Computed values

[r²SCAN+rVV10] clean Co(0001), N atom (bonded to N, and to Co of the surface) of intact adsorbed N2, adsorbate coverage of 1.19 per nm²: bond length N-N = 1.11 Å, bond length N-Co (to the surface) = 1.84 Å, height above the adsorbate-free surface's top heavy atom = 2.0 Å
[PBEsol at r²SCAN's lattice] wurtzite AlN (P63mc), Zr on Al's site next to interstitial N, charge 0, Cs symmetry: bond length N-N (at the defect) = 1.475 Å